Calculated properties

DFT (r2SCAN) predicts that Al3Sc (Pm-3m) (L12 structure, in shear on (001) along [100], other stresses relaxed) has a length of the most stretched Al–Al bond at 0% shear strain of 2.887 Å, a length of the most stretched Al–Al bond at 1.4% shear strain of 2.908 Å, a length of the most stretched Al–Al bond at 3.5% shear strain of 2.940 Å, a length of the most stretched Al–Al bond at 7% shear strain of 3.000 Å, a length of the most stretched Al–Al bond at 10.5% shear strain of 3.069 Å and a length of the most stretched Al–Al bond at 14% shear strain of 3.149 Å.